According to r2SCAN+SOC, Ir$_3$Cr (Pm-3m) has a net spin moment of 0.36 μ_B/atom. At the r²SCAN level, CaLaIr (P3m1) (on the lattice of SrLaIr) shows an average nearest-neighbor distance ⟨d$_{NN}$⟩ of 2.851 Å and an average of the 3 shortest interatomic distances from the Ca site of 2.930 Å. According to r2SCAN+rVV10, ZrSeTe (C2/m) (+1.6% uniaxial strain along [100]) has a unit cell dimension a of 14.74 Å, a b-axis length of 3.887 Å, a c-axis length of 6.742 Å, a D$_{calc}$ of 5.710 g/cm³, an average nearest-neighbor distance ⟨d$_{NN}$⟩ of 2.757 Å and a d$_{min}$(Se–first shell) of 2.680 Å. According to SevenNet-l3i5+D3(BJ) (machine-learned potential), Sn4O2F2IBr (Cmm2) has a V/N of 21.0 Å³ per atom. According to r2SCAN+SOC, AlVNb$_6$ (Cmmm) has a density of states within about 0.2 eV of the Fermi energy of 1.104 states/eV per atom. At the r2SCAN+rVV10 level, CsKMnF2Cl4 (I-4m2) shows a V/N of 24.5 Å³ per atom. At the DFT-LDA level, SnHfO3 (P21/m) shows a calculated min. direct gap of 2.280 eV. At the GGA-PBEsol level, ordered PbS$_{0.375}$Se$_{0.125}$Te$_{0.5}$ (R-3m) shows a V/N of 29.7 Å³ per atom.